First-principles data

Formula; Space group; Case; Functional; Remark; Substitution energy [eV]
In2NP; P3m1; C dopant on a N site (site 1 of 3), 1-in-9 replacement; TM; doubtful: it includes the strain energy of another functional's geometry; 2.05
Ti3AuH3; Pm-3n; Ga substituting for Au, 1 in 4; PBEsol+SOC; -; 0.27
Nb4W2Mo3; P-3m1; Hf dopant on a Nb site (14-fold site), 1-in-16 replacement; HSE06; -; 0.55
In5Ga3As8; Pmm2; Sn dopant on an As site (site 1 of 6), 1-in-16 replacement; GAM; doubtful: it includes the strain energy of another functional's geometry; 1.34